{"compound": "β-Si3N4(0001) with 6.0 OH and 6.0 NH per nm²", "system": "reaction BuSH → SBu* + H* (by S-H scission, opening one of the surface's Si-N bonds; BuSH = butanethiol), 1.50 nm² cell, gas at 10 Pa", "method": "transition-state theory on optB88-vdW//r2SCAN+rVV10", "remark": "r2SCAN+rVV10 missed its lab check on sticking probabilities; a higher saddle may lie on the way; a lower path may exist; the product can fall back, so it assumes a further step that takes 1 s; the slab has a lower form; with estimated vibrations", "log10 of the site-normalised net rate (s⁻¹) at 150 °C, parallel reactions not considered": -27.0, "log10 of the site-normalised net rate (s⁻¹) at 250 °C, parallel reactions not considered": -24.7, "log10 of the site-normalised net rate (s⁻¹) at 350 °C, parallel reactions not considered": -23.1, "log10 of the site-normalised net rate (s⁻¹) at 450 °C, parallel reactions not considered": -22.0}
{"compound": "amorphous HfO2 surface with an OH density of 6.7 nm⁻²", "system": "reaction O-H* + Hf(NMe2)4 → O-Hf(NMe2)3* + HNMe2 (Hf(NMe2)4 = tetrakis(dimethylamido)hafnium) at a full inhibitor layer of chlorotrimethylsilane (bound by SiMe3Cl + H* → SiC3H9* + HCl; 2.5 per nm²), 1.19 nm² supercell, gas pressure 10 Pa", "method": "transition-state theory on HSE06-D3(BJ)//r2SCAN+rVV10", "remark": "not checked against measurements; a surface atom is drawn up, over an unknown barrier; from a constrained structure, not a true saddle; one patch of a glass that a learned potential made; the true top may be higher; with estimated vibrations", "log10 of the site-normalised net rate (s⁻¹) at 150 °C, parallel reactions not considered": -13.7, "log10 of the site-normalised net rate (s⁻¹) at 250 °C, parallel reactions not considered": -12.1, "log10 of the site-normalised net rate (s⁻¹) at 350 °C, parallel reactions not considered": -11.0}
{"compound": "Cu(111) (clean surface)", "system": "reaction 2 CH3SO3* → C2H6SO3* + SO3* at a full inhibitor layer of methanesulfonic acid (bound by MeSO3H → CH3SO3* + ½ H2; 5.4 per nm²), 1.48 nm² supercell", "method": "transition-state theory on r2SCAN+rVV10", "remark": "this method missed its lab check on layers' densities and losses; faster ways of decomposing weren't searched; other bonds change too; the product can fall back, so it assumes a further step that takes 1 s; the products may lie far above their lowest places; with estimated vibrations", "log10 of the site-normalised net rate (s⁻¹) at 150 °C, parallel reactions not considered": -14.9, "log10 of the site-normalised net rate (s⁻¹) at 250 °C, parallel reactions not considered": -12.0, "log10 of the site-normalised net rate (s⁻¹) at 350 °C, parallel reactions not considered": -10.1, "log10 of the site-normalised net rate (s⁻¹) at 450 °C, parallel reactions not considered": -8.7}
{"compound": "methylated a-SiO2 slab modeling SiOCH, bearing 2.8 Si-CH3 groups and 1.4 OH groups per nm²", "system": "reaction OH* + Hacac → acac* + H2O (Hacac = acetylacetone (enol)), 1.45 nm² supercell, gas pressure 10 Pa", "method": "transition-state theory on r2SCAN+rVV10", "remark": "this method missed its lab check on sticking probabilities; a higher saddle may lie on the way; a lower path may exist; one patch of a glass that a learned potential made; the slab may have a lower form", "log10 of the site-normalised net rate (s⁻¹) at 150 °C, parallel reactions not considered": -8.2, "log10 of the site-normalised net rate (s⁻¹) at 250 °C, parallel reactions not considered": -6.9, "log10 of the site-normalised net rate (s⁻¹) at 350 °C, parallel reactions not considered": -6.0, "log10 of the site-normalised net rate (s⁻¹) at 450 °C, parallel reactions not considered": -5.3}
{"compound": "Ru(0001) (clean surface)", "system": "reaction Hf(NEtMe)4 → Hf(NEtMe)3* + NEtMe* (Hf(NEtMe)4 = tetrakis(ethylmethylamido)hafnium) at a full inhibitor layer of (dimethylamino)trimethylsilane (bound by SiMe3(NMe2) → SiC5H14N* + ½ H2; 1.9 per nm²), 1.57 nm² supercell, gas pressure 10 Pa", "method": "transition-state theory on optB88-vdW//r2SCAN+rVV10", "remark": "not checked against measurements; from a constrained structure, not a true saddle; the inhibitors move aside, over an unknown barrier; the product can fall back, so it assumes a further step that takes 1 s; with estimated vibrations", "log10 of the site-normalised net rate (s⁻¹) at 150 °C, parallel reactions not considered": -28.8, "log10 of the site-normalised net rate (s⁻¹) at 250 °C, parallel reactions not considered": -27.2, "log10 of the site-normalised net rate (s⁻¹) at 350 °C, parallel reactions not considered": -26.1}
{"compound": "bare TiN(100) slab", "system": "reaction GaMe3 → GaMe2* + Me* (GaMe3 = trimethylgallium), 1.16 nm² supercell, gas pressure 10 Pa", "method": "transition-state theory on rev-vdW-DF2//r2SCAN+rVV10", "remark": "this method missed its lab check on sticking probabilities; the product can fall back, so it assumes a further step that takes 1 s; the saddle may be that of another motion; with estimated vibrations", "log10 of the site-normalised net rate (s⁻¹) at 150 °C, parallel reactions not considered": -8.6, "log10 of the site-normalised net rate (s⁻¹) at 250 °C, parallel reactions not considered": -9.8, "log10 of the site-normalised net rate (s⁻¹) at 350 °C, parallel reactions not considered": -10.7, "log10 of the site-normalised net rate (s⁻¹) at 450 °C, parallel reactions not considered": -11.2}
{"compound": "amorphous Al2O3 with 7.2 OH per nm²", "system": "reaction [C6H6N]* + MoOF4 → F* + [C6H6N]MoOF3 at a full inhibitor layer of aniline (bound by aniline + OH* → C6H6N* + H2O; 4.5 per nm²), less one molecule per cell,, 1.11 nm² cell, gas at 10 Pa", "method": "transition-state theory on optB88-vdW//r2SCAN+rVV10", "remark": "not checked against measurements; from a constrained structure, not a true saddle; in the adsorbed product the ligand only bridges to the surface; its electronic state is in doubt; one patch of a glass that a learned potential made; the slab has a lower form; with estimated vibrations", "log10 of the site-normalised net rate (s⁻¹) at 250 °C, parallel reactions not considered": 1.5, "log10 of the site-normalised net rate (s⁻¹) at 400 °C, parallel reactions not considered": 1.0, "log10 of the site-normalised net rate (s⁻¹) at 550 °C, parallel reactions not considered": 0.7}
{"compound": "bare W(110)", "system": "reaction Hf(OtBu)4 → C16H35HfO4* + H* (by C-H scission; Hf(OtBu)4 = tetrakis(tert-butoxo)hafnium) at a full inhibitor layer of trimethoxy(propyl)silane (bound by Si(nPr)(OMe)3 → SiC5H13O2* + CH2O* + ½ H2; 2.0 per nm²), 1.48 nm² cell, gas at 10 Pa", "method": "transition-state theory on rev-vdW-DF2//r2SCAN+rVV10", "remark": "not checked against measurements; an unconfirmed saddle; assumes that the H is carried off; the inhibitors move aside, over an unknown barrier; with estimated vibrations", "log10 of the site-normalised net rate (s⁻¹) at 150 °C, parallel reactions not considered": -19.3, "log10 of the site-normalised net rate (s⁻¹) at 250 °C, parallel reactions not considered": -17.0, "log10 of the site-normalised net rate (s⁻¹) at 350 °C, parallel reactions not considered": -15.5}
{"compound": "bare WC(0001), ending in W", "system": "reaction Ru(EtCp)2 → C14H17Ru* + H* (by C-H scission; Ru(EtCp)2 = bis(ethylcyclopentadienyl)ruthenium), 0.88 nm² supercell, gas pressure 10 Pa", "method": "transition-state theory on rev-vdW-DF2//r2SCAN+rVV10", "remark": "this method missed its lab check on sticking probabilities; crowded by its periodic images; the adsorbed molecule has a nearly broken bond", "log10 of the site-normalised net rate (s⁻¹) at 150 °C, parallel reactions not considered": 4.2, "log10 of the site-normalised net rate (s⁻¹) at 250 °C, parallel reactions not considered": 4.1, "log10 of the site-normalised net rate (s⁻¹) at 350 °C, parallel reactions not considered": 4.1, "log10 of the site-normalised net rate (s⁻¹) at 450 °C, parallel reactions not considered": 4.1}
{"compound": "Cu2O(100) with 5.6 bridging OH per nm² (a model of copper's native oxide)", "system": "reaction MoCl5 → MoCl4* + Cl*, 1.43 nm² cell, gas at 10 Pa", "method": "transition-state theory on HSE06-D3(BJ)//r2SCAN+rVV10", "remark": "r2SCAN+rVV10 missed its lab check on sticking probabilities; a lower path may exist; a spin crossing wasn't calculated; an electron probably moves on adsorption; includes a rearrangement of the surface; its electronic state is in doubt; the product can fall back, so it assumes a further step that takes 1 s; the product is barely a minimum; with estimated vibrations", "log10 of the site-normalised net rate (s⁻¹) at 150 °C, parallel reactions not considered": -4.8, "log10 of the site-normalised net rate (s⁻¹) at 250 °C, parallel reactions not considered": -3.9, "log10 of the site-normalised net rate (s⁻¹) at 350 °C, parallel reactions not considered": -3.2, "log10 of the site-normalised net rate (s⁻¹) at 450 °C, parallel reactions not considered": -2.8}
{"compound": "hydroxylated m-ZrO2(-111) with 4.5 bridging OH/nm²", "system": "reaction O-H* + MoCl5 → O-MoCl4* + HCl at a full inhibitor layer of aniline (bound by aniline + OH* → C6H6N* + H2O; 2.3 per nm²), less one molecule per cell,, 1.33 nm² supercell, gas pressure 10 Pa", "method": "transition-state theory on rev-vdW-DF2//r2SCAN+rVV10", "remark": "not checked against measurements; its electronic state is in doubt; with estimated vibrations", "log10 of the site-normalised net rate (s⁻¹) at 250 °C, parallel reactions not considered": 4.1, "log10 of the site-normalised net rate (s⁻¹) at 400 °C, parallel reactions not considered": 4.1, "log10 of the site-normalised net rate (s⁻¹) at 550 °C, parallel reactions not considered": 4.0}
{"compound": "Mo(110) (clean surface)", "system": "reaction Si(NCO)4 → Si(NCO)3* + NCO*, 1.12 nm² supercell, gas pressure 10 Pa", "method": "transition-state theory on rev-vdW-DF2//r2SCAN+rVV10", "remark": "this method missed its lab check on sticking probabilities; the product can fall back, so it assumes a further step that takes 1 s", "log10 of the site-normalised net rate (s⁻¹) at 150 °C, parallel reactions not considered": -0.4, "log10 of the site-normalised net rate (s⁻¹) at 250 °C, parallel reactions not considered": -0.2, "log10 of the site-normalised net rate (s⁻¹) at 350 °C, parallel reactions not considered": -0.1, "log10 of the site-normalised net rate (s⁻¹) at 450 °C, parallel reactions not considered": 0.0}
{"compound": "Ge(100)-(2×1), with one H on each dimer atom", "system": "reaction Ge-H* + BCl3 → Ge-Cl* + BHCl2, 1.28 nm² cell, gas at 10 Pa", "method": "transition-state theory on rev-vdW-DF2//r2SCAN+rVV10", "remark": "this method missed its lab check on sticking probabilities", "log10 of the site-normalised net rate (s⁻¹) at 150 °C, parallel reactions not considered": -1.7, "log10 of the site-normalised net rate (s⁻¹) at 250 °C, parallel reactions not considered": -1.3, "log10 of the site-normalised net rate (s⁻¹) at 350 °C, parallel reactions not considered": -1.0, "log10 of the site-normalised net rate (s⁻¹) at 450 °C, parallel reactions not considered": -0.8}